{"compound": "MnIr", "space_group": "Pmma", "method": "vdW-DF3-opt1", "remark": "not the ground state; doubtful", "density of states within about 0.2 eV of the Fermi level [states/eV per atom]": 0.864, "mean Fermi velocity [10⁵ m/s]": 3.895}
{"compound": "Ru4Hf3Si", "space_group": "Im-3m", "method": "DFT-PBEsol", "bulk modulus [GPa]": 229}
{"compound": "H3SBr", "space_group": "R3m", "system": "uniaxially strained by +1.5% along [1-100]", "method": "r²SCAN+D3(BJ)", "remark": "doubtful: it relaxed to a cell whose proportions differ from the given one's by over 8%; without LO-TO splitting", "highest zone-center phonon [cm-1]": 2160}
{"compound": "RuO4 (ruthenium tetroxide)", "space_group": "I-42m", "method": "MN12-SX", "computed band gap [eV]": 4.03}
{"compound": "SrSnV2O8", "space_group": "P-3m1", "method": "DFT (LDA)", "computed band gap [eV]": 3.16}
{"compound": "MoNi2Zn", "space_group": "P4/mmm", "method": "PET-OMat-S (machine-learned potential)", "elastic constant C44 [GPa]": 121.7, "Poisson's ratio (Hill average)": 0.304, "longitudinal speed of sound in a polycrystal [km/s]": 5.685, "transverse speed of sound in a polycrystal [km/s]": 3.014, "elastic Debye temperature [K]": 431.2}
{"compound": "MgLu2O4", "space_group": "Cmce", "method": "DD-PBE0", "computed smallest direct gap [eV]": 6.123}
{"compound": "Sn3HgS4", "space_group": "Cmmm", "method": "DFT-PBEsol", "lowest optical phonon at the zone centre (negative if imaginary) [cm⁻¹]": 40.52}
{"compound": "orthorhombic platinum silicide", "system": "uniaxially strained by +2% along [001]", "method": "mBEEF", "density of states within about 0.2 eV of the Fermi level [states/eV per atom]": 0.233, "energy relative to the unstrained cell [meV/atom]": 4.034, "uniaxial stress, positive in tension [GPa]": 4.279}
{"compound": "PtCuAl6", "space_group": "P4/mmm", "method": "MACE-MPA-0 (machine-learned potential)", "elastic constant C44 [GPa]": 14.10, "Poisson's ratio (Hill average)": 0.407, "longitudinal speed of sound in a polycrystal [km/s]": 4.936, "transverse speed of sound in a polycrystal [km/s]": 1.952, "elastic Debye temperature [K]": 267.8}
{"compound": "Y2ScZrP4", "space_group": "P2/m", "method": "DFT-r2SCAN", "lattice constant a [Å]": 6.706, "lattice constant b [Å]": 3.868, "lattice constant c [Å]": 6.727, "density [g/cm³]": 4.416, "mean distance to the nearest neighbour [Å]": 2.710, "β of the conventional cell [°]": 109.3}
{"compound": "NiNb2O6 (nickel niobate)", "space_group": "C2/m", "method": "DFT-r2SCAN", "formation energy [eV/atom]": -2.46}